| formula | symmetry | system | theory | remark | result |
|---|---|---|---|---|---|
| MgScGa | P63/mmc | - | PBEsol | - | C33 160.6 GPa; C44 43.06 GPa; polycrystalline Poisson's ratio ν (Hill average) 0.213; polycrystalline longitudinal elastic wave velocity vl 5.751 km/s; transverse acoustic velocity vT in polycrystalline form 3.474 km/s; θD from elastic constants 430.2 K |
| B1 gallium nitride | - | (110) face, 13.4 Å thick film | PBEsol+D3(BJ) | - | surface energy 2.69 J m⁻² |
| Sr₂Pd₄ZnSi₃ | P4̄m2 | bismuth substituting for silicon (Bi_Si) (4-fold site), sublattice concentration 1/12 | r2SCAN | - | density of electronic states g(E) within roughly 0.4 eV on either side of the Fermi level 0.463 states/eV per atom |
| MgLa₁₄Bi | P4/mmm | neutral antisite bismuth on the lanthanum sublattice (Bi_La) (site 4 of 5), simulation box of 32 atoms | HSE06 | - | density of electronic states g(E) within roughly 0.4 eV on either side of the Fermi level 1.092 states/eV per atom |
| LaNiAu₂ | Cmcm | (110) face, 11.5 Å thick film | r²SCAN+rVV10 | - | surface energy 1.50 J m⁻² |
| LaScZn2 | P4/mmm | (110) surface, 7.3 Å film | r2SCAN | - | average distance from each atom to its closest neighbor 2.907 Å; slab thickness d between the centres of the outermost atoms 5.218 Å; minimum nearest-neighbour distance 2.788 Å |
| 4Hb-tantalum diselenide | - | vanadium substituting for tantalum (site 2 of 2), dopant: V, 25% | r²SCAN+D3(BJ) | doubtful | length of lattice vector c 25.11 Å |
| PdAu₂Sn₃ | R3̄c | gallium substituting for tin (Ga_Sn), dopant: Ga, 16.7% | v2-sregTM | - | density of electronic states g(E) within roughly 0.4 eV on either side of the Fermi level 0.366 states/eV per atom |
| Hf₂Ni₂Sn | P4₂/mnm | (100) face, 14.0 Å thick film | r²SCAN+rVV10 | - | WF 3.91 eV |
| Ta₂VMo₃ | P4/mmm | (110) face, 8.9 Å thick film | PET-MAD-S 1.6 (machine-learned potential) | - | surface energy 2.83 J m⁻² |
| Y₂RuFe₃ | P6₃/mmc | (101̄0) face, 8.7 Å thick film | r2SCAN | - | magnetic moment per atom 1.27 Bohr magnetons per atom |
| MgTiO₃ (magnesium titanate) | P1̄ | (100) face, 10.0 Å thick film | HSE06 | - | electron affinity χ 1.33 eV |
| ε-Ti2N | P42/mnm | (110) surface, 10.4 Å film | r2SCAN | - | surface energy 2.63 J m⁻² |
| Fe₄Co₅ | I4/mmm | ruthenium substituting for iron (Ru_Fe), sublattice concentration 1/12 | r²SCAN+rVV10 | - | density of electronic states g(E) within roughly 0.4 eV on either side of the Fermi level 0.588 states/eV per atom; spin polarization ratio near the Fermi energy -52.55 %; net magnetic moment of the simulation cell (spin only) 61.51 μ_B; largest atomic spin magnetic moment 3.013 μ_B |
| Sn₄AsSeS₂ | P2/m | neutral sulfur vacancy (V_S) (site 1 of 2), 32-atom supercell, elemental reference states | PBEsol | - | formation enthalpy 1.44 eV |
| Sr₃ZnIn | Cmcm | - | PET-OMat-S (machine-learned potential) | - | atomic volume 36.8 Å^3/atom |